| Formula | System | Functional | Remark | Result |
|---|---|---|---|---|
| N,N'-diisopropyl-N'',N''-dimethylguanidine adsorbed on α-cristobalite SiO2(101) with 4.9 single silanols per nm² | coverage 0.61 per nm², intact | r2SCAN+rVV10 | this method missed its lab check; at best metastable, as a reacted form is lower in r2SCAN+rVV10 | adsorption energy (negative if bound) -1.26 eV |
| SiMe3F adsorbed on hydroxylated monoclinic ZrO2(-111), with 4.5 bridging OH per nm² | coverage 0.75 per nm², intact | r2SCAN+rVV10 | not checked against measurements; at best metastable, as a reacted form is lower in r2SCAN+rVV10 | adsorption energy (negative if bound) -0.84 eV |
| HNMe2 adsorbed on AlN(0001), with NH2 on three in four of the top Al atoms and NH3 on the rest | coverage 1.00 per nm², intact | RPBE-D3//r2SCAN+rVV10 | not checked against measurements; the slab has an unscreened polarization field | adsorption energy (negative if bound) -0.43 eV |
| RhF4/RhSi(011) (MnP-type, Si-terminated, axes b < a < c) | - | r2SCAN+rVV10//rev-vdW-DF2 | the same calculation in rev-vdW-DF2 missed its lab check | adsorption energy E_ads (negative = bound) -6.35 eV; formation energy w.r.t. Rh(s) + HF(g) + H2(g) -1.48 eV |
| W(110) with adsorbed H2 and no other surface species or termination layer | coverage 0.88 per nm², intact | rev-vdW-DF2 | the same calculation in r2SCAN+rVV10 missed its lab check; partly dissociated, with a bond stretched by over 18%; at best metastable, as a reacted form is lower in r2SCAN+rVV10 | adsorption energy (negative if bound) -0.43 eV |
| Br2 adsorbed on Si(100)-(2×1) with one OH and one H per dimer, all OH on the same side of the row | coverage 0.85 per nm², intact | RPBE-D3//r2SCAN+rVV10 | not checked against measurements; at best metastable, as a reacted form is lower in r2SCAN+rVV10 | adsorption energy (negative if bound) -0.44 eV |
| atomic I adsorbed on Si-terminated CoSi2(111) precovered with 16.1 Si per nm² | 1.12 nm² cell | optB88-vdW//rev-vdW-DF2 | the same calculation in rev-vdW-DF2 missed its lab check on clean surfaces | adsorption energy E_ads (negative = bound) -2.56 eV; adsorption energy difference from the bare surface (positive if weaker) -0.10 eV |
| cyclo[CH(CH2CH3)CH2CH2CH2CH2] adsorbed on Ir(211) | - | RPBE//rev-vdW-DF2 | the same calculation in rev-vdW-DF2 missed its lab check | adsorption energy E_ads (negative = bound) 0.20 eV; reaction energy of formation from gaseous CH4 and gaseous H2 5.87 eV |
| OH on the unhydroxylated, clean rutile TiO2(110) slab | coverage 0.87 per nm², intact | RPBE-D3//r2SCAN+rVV10 | not checked against measurements; a self-trapped state could be lower; the gap nearly closes, so it's sensitive to the cell and method; depends on the slab's thickness; a bond of the surface opens | adsorption energy (negative if bound) -1.46 eV |
| Si2H6 adsorbed on TiN(111) terminated by a complete O layer on the sites of the next N layer | coverage 1.08 per nm², intact | vdW-DF2 | not checked against measurements; an idealized termination; at best metastable, as a reacted form is lower in r2SCAN+rVV10 | adsorption energy (negative if bound) -0.31 eV |
| surface-bound H2 on (210)-oriented HfSi (silicon termination, axial lengths b < c < a) | - | RPBE//rev-vdW-DF2 | the same calculation in rev-vdW-DF2 missed its lab check | adsorption energy E_ads (negative = bound) -0.18 eV |
| RuCpEt(CO)2 adsorbed on hydroxylated α-Al2O3(0001), with 15.3 bridging OH per nm² | coverage 0.73 per nm², intact | rev-vdW-DF2//r2SCAN+rVV10 | not checked against measurements | adsorption energy (negative if bound) -0.71 eV |
| AlBr adsorbed on Al-terminated Al3Ta(110) | - | optB88-vdW//rev-vdW-DF2 | the same calculation in rev-vdW-DF2 missed its lab check; the surface itself rearranges; some starts fell apart, so it may be short-lived | adsorption energy E_ads (negative = bound) -1.49 eV; formation energy w.r.t. Al(s) + HBr(g) + H2(g) -1.30 eV |
| GaMe3 adsorbed on bare β-Mo2N(001) | coverage 0.69 per nm², intact | rev-vdW-DF2 | the same calculation in r2SCAN+rVV10 missed its lab check; the surface is metastable, as it has a lower form | adsorption energy (negative if bound) -2.05 eV |
| adsorbed AlH2(CH2CHCH2) on Al/Ni-terminated NiAl(110) | - | rev-vdW-DF2 | this method missed its lab check | adsorption energy E_ads (negative = bound) -2.12 eV; formation energy w.r.t. Al(s) + CH4(g) + H2(g) 1.98 eV |
| Hacac adsorbed on Al-terminated RuAl(100) | Hacac: acetylacetone (enol) | optB88-vdW//rev-vdW-DF2 | the same calculation in rev-vdW-DF2 missed its lab check; some starts fell apart, so it may be short-lived | adsorption energy E_ads (negative = bound) -2.78 eV; energy of formation from CH4(g), H2O(g) and H2(g) 2.44 eV |